Simulation summary

r2SCAN+rVV10 gives C₂H₁₂Ga₂N₂ [P2₁/c] an electron effective mass of 1.00 m₀.

B3PW91 predicts that silicon disulfide (SiS₂) [P4₂/nmc] has a calculated smallest direct gap of 3.392 eV.